Computed values

Within EAM (force field), the (110) surface of Ti4WCo3 (P4/mmm) (10.7 Å film) is found to have a surface formation energy of 1.77 J/m^2.
The (11-20) surface of PdSe (R3m) (15.9 Å slab) was studied in GGA-PBEsol, where its surface formation energy equals 0.56 J/m^2.
The (001) surface of V₂Pd₃ (Cmcm) (6.5 Å slab) was studied in MACE-MPA-0 (machine-learned potential), where its surface formation energy equals 1.60 J/m^2.
The (010) surface of Ca2PdCuAl4 (Amm2) (8.3 Å film) was studied in r²SCAN, where its surface formation energy equals 1.31 J/m^2.
The (010) surface of CsPdTe (C2/m) (4.6 Å slab) was studied in LDA (remark: doubtful: it includes the strain energy of another functional's geometry), where its surface formation energy equals 0.68 J/m^2.
The (110) surface of Co2CuAl2 (I4/mmm) (6.0 Å film) was studied in r²SCAN (remark: doubtful: it includes the strain energy of another functional's geometry), where its surface formation energy equals 1.69 J/m^2.
Within LDA, the (010) surface of Sc₄SbBi₃ (P2/c) (8.3 Å slab) (remark: doubtful: it includes the strain energy of another functional's geometry) is found to have a surface formation energy of 1.10 J/m^2.
The (001) surface of BaPt₄In₆ (I-42m) (5.0 Å slab) was studied in optB88-vdW (remark: doubtful: it includes the strain energy of another functional's geometry), where its surface formation energy equals 1.05 J/m^2.
The (100) surface of Au₂In₂Bi (Cmc2₁) (8.6 Å slab) was studied in PBEsol+D3(BJ) (remark: doubtful: it includes the strain energy of another functional's geometry), where its surface formation energy equals 1.23 J/m^2.
The (11-20) surface of HgInPSe (R3m) (6.3 Å film) was studied in HSE, where its surface formation energy equals 0.43 J/m^2.
The (11-20) surface of V₄AuAlC₂ (P-6m2) (7.2 Å slab) was studied in HSE (remark: doubtful: it includes the strain energy of another functional's geometry), where its surface formation energy equals 2.85 J/m^2.
Within SG4, the (100) surface of TiPt₇ (I4/mmm) (9.7 Å slab) (remark: doubtful: it includes the strain energy of another functional's geometry) is found to have a surface formation energy of 2.45 J/m^2.
Within PET-OMat-S (machine-learned potential), the (110) surface of LaYPdCu (F-43m) (7.5 Å film) is found to have a surface formation energy of 0.78 J/m^2.
The (010) surface of Sc₂NO (C2/c) (12.5 Å slab) was studied in GGA-PBEsol, where its surface formation energy equals 2.56 J/m^2.
The (100) surface of AgGa₂AsSe₂ (I-4m2) (8.0 Å slab) was studied in vdW-DF3-opt2 (remark: doubtful: it includes the strain energy of another functional's geometry), where its surface formation energy equals 0.52 J/m^2.
The (010) surface of FeCoPt₂ (Cm) (4.0 Å slab) was studied in vdW-DF-cx (remark: doubtful: it includes the strain energy of another functional's geometry), where its surface formation energy equals 2.72 J/m^2.
Within GGA-PBEsol, the (100) surface of YCo₂Ge₂ (I4/mmm) (5.8 Å slab) is found to have a surface formation energy of 2.05 J/m^2.
Within GGA-PBEsol, the (10-10) surface of Sc₆MoAs₂ (P-62m) (18.8 Å slab) is found to have a surface formation energy of 1.12 J/m^2.
The (110) surface of Au2Cu8Ge (C2/m) (9.6 Å film) was studied in HISS (remark: doubtful: it includes the strain energy of another functional's geometry), where its surface formation energy equals 1.23 J/m^2.
Within HSEsol+SOC, the (100) surface of TaNbPd (P4/nmm) (8.2 Å film) (remark: doubtful: it includes the strain energy of another functional's geometry) is found to have a surface formation energy of 2.85 J/m^2.
Within HSE, the (110) surface of Pb₃Sn₂S₄Se (I4mm) (11.7 Å slab) (remark: doubtful: it includes the strain energy of another functional's geometry) is found to have a surface formation energy of 0.03 J/m^2.
The (101) surface of Y₂Pd₂Al (P4/mbm) (11.7 Å slab) was studied in HSE (remark: doubtful: it includes the strain energy of another functional's geometry), where its surface formation energy equals 1.24 J/m^2.
The (101) surface of IrPtSn₄ (P4/mmm) (11.1 Å slab) was studied in PET-MAD-S 1.6 (machine-learned potential), where its surface formation energy equals 0.79 J/m^2.
Within GGA-PBEsol, the (11-20) surface of CaY₃ (P-6m2) (3.6 Å slab) (remark: doubtful: the cells may differ in a second way, such as a distortion that only some of them made, so their differences needn't come from the stated change) is found to have a surface formation energy of 1.02 J/m^2.